Computed values

r²SCAN on HSE06 geometries predicts that the B_Al–Ca_Al complex in wurtzite aluminium nitride (charge state +1, total spin 1, approximate point group C1) has a total spin-up minus spin-down population of the Al atoms of 0.00 electrons, a total spin-up minus spin-down population of the B atoms of 0.00 electrons, a total spin-up minus spin-down population of the Ca atoms of 0.05 electrons and a total spin-up minus spin-down population of the N atoms of 1.96 electrons.
PBEsol on HSE06 geometries predicts that the Vac_O–Vac_O complex in theta-aluminum(III) oxide (S = 1/2 center of charge +1 and roughly C1 symmetry, on one O site coordinated by 3 Al at 1.83 Å on average and another by 3 Al at 1.79 Å on average) (remark: this charge is never the stable one) has a total spin-up minus spin-down population of the Al atoms of 0.70 electrons and a total spin-up minus spin-down population of the O atoms of 0.30 electrons.